DFT results

1. Ruddlesden-Popper phase Sr5Sn4O13, σ = 0, space group Cmc2_1, a ≤ b in the ideal RP cell, single domain, T = 0 K, clamped lattice: r2SCAN+rVV10 with PBEsol's Born charges and ε∞ (remark: not checked against measurements) static κ along the a axis 16.8, static permittivity in the b direction 16.8, ε_c(0) 13.9